DFT results

Compound & Space group & System & experimental value & Theory & Result \\
\hline
6H-zinc sulfide & - & - & a = 3.82, c = 18.71 Å (6H) & r²SCAN & lattice parameter along the a axis 3.806 Å; c 18.69 Å \\
La3Au2Cu4 & C2/m, #12 & - & - & r²SCAN & lattice parameter along the a axis 11.00 Å; cell parameter along the b axis 4.381 Å; c 8.655 Å \\
GaAlBP3 & P3m1, #156 & tellurium-for-phosphorus substitution (next to 1 B), 1 in 27 & - & r²SCAN & lattice parameter along the a axis 3.663 Å; c 9.153 Å; mean nearest-neighbor distance dNN of the dopant site 2.278 Å; per-atom volume change ΔV/V0 1.310 % \\
Li2NiIn & F-43m & Co substituting for Ni, 25% Co & - & r²SCAN & lattice parameter along the a axis 6.183 Å; average distance from the dopant site to its 8 nearest neighbors 2.705 Å \\
MgGaAlO4 & Cm, #8 & lead-for-aluminum substitution (6-fold site), 1 in 8 & - & HSE & lattice parameter along the a axis 10.13 Å; cell parameter along the b axis 5.862 Å; c 5.848 Å; average distance from the dopant site to its 6 nearest neighbors 2.268 Å; per-atom volume change ΔV/V0 3.068 % \\
BeCd3S4 & P-43m, #215 & phosphorus-for-sulfur substitution, 1 in 16 & - & r²SCAN & lattice parameter along the a axis 5.618 Å; mean nearest-neighbor distance dNN of the dopant site 2.166 Å; per-atom volume change ΔV/V0 0.149 % \\
Cu2Ru10Ir15Co9 & P31m, #157 & close pair & - & r²SCAN & lattice parameter along the a axis 4.657 Å; c 25.34 Å; closest separation of the Cu atom pair 2.688 Å \\
MnFe14Ge & Cmmm, #65 & - & - & r²SCAN & lattice parameter along the a axis 5.764 Å; cell parameter along the b axis 8.142 Å; c 8.125 Å \\
HfTaSi2C4 & P3m1, #156 & - & - & r²SCAN & lattice parameter along the a axis 3.271 Å; c 10.93 Å; density ρ 7.604 g/cm^3; mean nearest-neighbour distance 1.968 Å; shortest interatomic distance 1.881 Å \\
Rb4K2Fe2O5 & Cm, #8 & aluminum-for-iron substitution (site 1 of 2), 1 in 4 & - & r²SCAN & lattice parameter along the a axis 7.027 Å; cell parameter along the b axis 11.47 Å; c 6.954 Å; average distance from the dopant site to its 3 nearest neighbors 1.760 Å; per-atom volume change ΔV/V0 0.493 % \\
Nb3W3Mo2 & Immm, #71 & - & - & r²SCAN & lattice parameter along the a axis 4.524 Å; cell parameter along the b axis 4.541 Å; c 12.83 Å \\
FrPtF6 & R-3m, #166 & silver-for-platinum substitution, 1 in 4 & - & GGA-PBEsol & lattice parameter along the a axis 5.745 Å; c 15.85 Å; average distance from the dopant site to its 6 nearest neighbors 1.897 Å; per-atom volume change ΔV/V0 0.177 % \\
tetragonal scheelite bismuth vanadate & - & sulfur-for-oxygen substitution, 3.12% S & - & r²SCAN & lattice parameter along the a axis 5.176 Å; c 11.82 Å; mean nearest-neighbor distance dNN of the dopant site 2.351 Å; per-atom volume change ΔV/V0 3.877 % \\
Hf6Ti6TeS11Se12 & P31m, #157 & - & - & r²SCAN+D3(BJ) & lattice parameter along the a axis 6.243 Å; c 24.13 Å \\
CePdGa6 & P4/mmm, #123 & lithium-for-gallium substitution (next to 5 Ga), 1 in 24 & - & GGA-PBEsol & lattice parameter along the a axis 4.289 Å; c 7.888 Å; average distance from the dopant site to its 5 nearest neighbors 2.404 Å; per-atom volume change ΔV/V0 -0.706 % \\
PtNi2Ge4 & R-3m, #166 & - & - & r²SCAN & lattice parameter along the a axis 3.816 Å; c 25.41 Å; density ρ 9.376 g/cm^3; mean nearest-neighbour distance 2.444 Å; shortest interatomic distance 2.378 Å \\